Computed values

Task: estimate the r²SCAN result for Hg-substituted InP (F-43m, 3.12% Hg occupancy on the In site, 6.1×10²⁰ cm⁻³) (regular array of uncharged dopant atoms, r2SCAN+rVV10-optimized cell of the undoped host, spin-orbit effects omitted) (remark: not checked against measurements).
Answer: cell volume times rms matrix element of the dopant potential between valence states separated by 0.53 Å⁻¹ and lying 0.23 eV from the band edge 80 eV Å³

Task: estimate the r²SCAN result for AlSb (F-43m) with Si on 1.56% of the Sb sites (2.7×10²⁰ cm⁻³) (periodic array of neutral dopants, at the undoped r2SCAN+rVV10 lattice, no spin-orbit coupling) (remark: not checked against measurements).
Answer: cell volume times rms matrix element of the dopant potential between valence states separated by 0.44 Å⁻¹ and lying 0.16 eV from the band edge 33 eV Å³

Q: What does LAK on r2SCAN geometries give for 1.56 at.% Zn-substituted Ge (Fd-3m, impurity density 6.8×10²⁰ cm⁻³) (periodic neutral impurities, r2SCAN lattice of the undoped host, spin-orbit coupling neglected, conduction band minimum taken at the L point) (remark: not checked against measurements)?
A: The cell volume times rms matrix element of the dopant potential between valence states separated by 0.55 Å⁻¹ and lying 0.38 eV from the band edge is 130 eV Å³.

Task: estimate the r²SCAN result for Cd-substituted AlSb (F-43m, 1.56% Cd occupancy on the Al site, 2.7×10²⁰ cm⁻³) (regular array of uncharged dopant atoms, r2SCAN+rVV10-optimized cell of the undoped host, spin-orbit effects omitted) (remark: not checked against measurements).
Answer: cell volume times rms matrix element of the dopant potential between valence states separated by 0.44 Å⁻¹ and lying 0.16 eV from the band edge 68 eV Å³